LiTiNb2In2 (P4mm) by isotropic Eliashberg theory in PBEsol -> isotropic Eliashberg Tc 2.7 K
KBS2O8 (P4/ncc, tetragonal) by r2SCAN meta-GGA -> low-frequency dielectric constant 5.1
Ga2GeTe (I-42d, tetragonal) by HSE06 hybrid DFT -> calculated energy gap 1.12 eV
Ba2Hg2As (R-3m) by r2SCAN meta-GGA -> cell volume per atom 34.4 Å^3/atom
Cu2ZrSI4 (I4/m, tetragonal) by r2SCAN+rVV10 -> magnetic moment per atom 0.00 μB/atom
Na-Sn compound NaSn2 (P6/mmm, hexagonal) by anisotropic Eliashberg theory in r2SCAN -> Tc (anisotropic Eliashberg, r2SCAN) 4.3 K
Ac-Ir-Tl-In compound Ac2IrTl4In4 (P4/mmm, tetragonal), wavelength: 633, thickness: 10 by r2SCAN meta-GGA -> chroma C* 8, solar absorptance αs (flat surface) 32 %, visible light transmission (VLT) at 10 nm film thickness 25 %, width of the spectral range with hyperbolic behavior 0.00 eV, difference in %R between polarizations (λ = 633 nm) 4 points
praseodymium bromide PrBr (P63/mmc, hexagonal) by r2SCAN+rVV10 -> density ρ 6.47 g cm⁻³, E_compound − E_competing phases 98 meV/atom, D(EF) 0.39 per eV per atom
KCu2Te2 (I4/mmm) by DFT (PBEsol) -> E_f -0.39 eV/atom
PNS2 (C2221, orthorhombic) by r2SCAN+rVV10 -> magnetic moment per atom 0.00 μB/atom
CsHgSiTe3 (P-1, triclinic) by r2SCAN+rVV10 -> cell volume per atom 36.6 Å^3/atom
SiI2 (R-3m, rhombohedral) by r2SCAN+D4 -> conduction-band density of states effective mass 0.48 mₑ, smallest vertical gap to the next band up among states near the conduction band edge 0.37 eV, minimum directional electron effective mass 0.25 mₑ, maximum directional electron effective mass 2.25 mₑ, splitting between the lowest and next conduction bands at the conduction band minimum 0.47 eV, hole density-of-states effective mass 3.43 mₑ
WSi2N4 (P63/mmc) by HSE06 hybrid DFT -> calculated energy gap 2.59 eV
HgICl (Pmmn, orthorhombic) by r2SCAN+D4 -> me* 0.25 mₑ
CsYTe2 (P63/mmc) by HSE06 hybrid DFT -> calculated energy gap 2.00 eV
Lu-Os-Pt compound Lu2OsPt (Fm-3m, cubic) by r2SCAN meta-GGA -> magnetic moment per atom 0.00 μB/atom
Rh-Cd-In compound Rh2CdIn (Fm-3m, cubic) by DFT (PBEsol) -> square-wire resistivity ρ (w = 8 nm, T = 300 K) 24.3 micro-ohm cm
Hf-Ta-Re compound Hf2Ta3Re (R-3m, rhombohedral) by isotropic Eliashberg theory in PBEsol -> isotropic Eliashberg Tc 1.4 K
Au-Pb-Bi compound Au2Pb3Bi (P-4m2, tetragonal) by r2SCAN meta-GGA -> magnetic moment per atom 0.00 μB/atom
cesium selenide Cs2Se2 (Immm, orthorhombic) by r2SCAN+rVV10 -> E_f -1.14 eV/atom
hafnium germanide HfGe (Cmcm, orthorhombic) by r2SCAN meta-GGA -> r2SCAN electron-phonon resistivity at 300 K in the lowest-resistivity direction 22.99 micro-ohm cm, resistivity anisotropy ρ_max/ρ_min (r2SCAN) 1.38, electrical resistivity due to phonon scattering at 77 K, calculated with Ziman's formula and the r2SCAN functional 4.54 micro-ohm cm, temperature coefficient of resistivity (TCR) due to electron-phonon scattering at 300 K, calculated with r2SCAN 0.36 % per K, Drude relaxation time at 300 K (r2SCAN) 13.0 fs, Drude plasma frequency calculated with r2SCAN 3.78 eV
BaZnPF (P4/nmm, tetragonal) by HSE06 hybrid DFT -> magnetic moment per atom 0.00 μB/atom
Y-Sc-Ir compound YScIr (Pnma, orthorhombic) by r2SCAN meta-GGA -> cell volume per atom 22.0 Å^3/atom
Rh-Pd-Be-Al compound Rh2Pd2Be3Al (P4/mmm, tetragonal) by r2SCAN meta-GGA -> E_compound − E_competing phases 6 meV/atom, D(EF) 0.16 per eV per atom